| crystal | space group | functional | principal EFG component Vzz at the Ta site [×10²¹ V/m²] | (Vxx − Vyy)/Vzz at the Ta site | abs(CQ) for Ta [MHz] | highest ν_NQR(Ta) [MHz] | principal EFG component Vzz at the W site [×10²¹ V/m²] | (Vxx − Vyy)/Vzz at the W site |
|---|---|---|---|---|---|---|---|---|
| Ta2WSi6 | C222, orthorhombic | DFT (r2SCAN) | -9.05 | 0.30 | 694 | 147 | 7.27 | 0.86 |